formula, space group, method, electronic density of states at the Fermi level N(EF) [per eV per atom]
Sc4NIBr4, "C2/m, no. 12", r2SCAN+rVV10, 0.10
BaFeSn3, I4mm, r2SCAN, 0.32
LaPd3In2, "Pnma, no. 62", r2SCAN, 0.40
HfGa12, "Im-3, no. 204", r2SCAN, 0.50
La4Y11S22, C2/m, r2SCAN, 0.073
Mg6Ir2Au, "P-3m1, no. 164", r2SCAN, 0.40
Na2MgIn, "F-43m, no. 216", r2SCAN, 0.40
Y4N3, R-3m, r2SCAN+rVV10, 0.22
Tm6Cu16Al7, "Fm-3m, no. 225", r2SCAN, 0.45
SrMg12, "I4/mmm, no. 139", r2SCAN, 0.34
cubic perovskite CsHgCl3, -, r2SCAN+rVV10, 0.037
YCoGa5, "P4/mmm, no. 123", r2SCAN, 0.26